## reactant complex of the gas-phase ligand exchange CuCl + Al(N(CH3)2)3 → Cu(N(CH3)2) + Al(N(CH3)2)2Cl, spin singlet
PBE0-D3(BJ)//ωB97X-D3(BJ) results
remark: not checked against measurements
ΔH_298 with respect to the isolated reactants: -170.5 kJ/mol